Simulation summary

* In_As near the HfO2/InAs(001) interface with In termination of the InAs, 8.2 Å into the InAs from interface 1, the upper cation-terminated (001) face of InAs against HfO2, at a site bonded to 4 In: HISS (remark: one site in one model; shallow levels aren't counted) stable charge with the Fermi level at the VBM of InAs 2 e, stable charge with the Fermi level at the CBM of InAs 0.00 e